## bare Cu(111), Cl atom (in Cl2Mo; bonded to Mo, and to Cu of the surface; one of 2 alike) of the adsorbed product of the step MoCl3* → MoCl2* + Cl* (earlier: MoCl5 dissociates at its bond to Cl, then the fragment gives Cl to the face), coverage 1.14 per nm²
r2SCAN ΔSCF on r2SCAN+rVV10 geometries results
remark: not checked against measurements; the product may have lower forms
Cl 2p3/2 binding energy shift relative to Cl bonded to H in gas-phase HCl (work function of the adsorbate-free surface added): -4.26 eV
initial-state contribution to the Cl 2p3/2 core-level shift relative to Cl bonded to H in gas-phase HCl, with the work function of the adsorbate-free surface added: -0.08 eV
Cl 2p3/2 BE shift due to final-state effects, referenced to Cl bound to H in HCl vapor (WF of the adsorbate-free surface added to the BE): -4.18 eV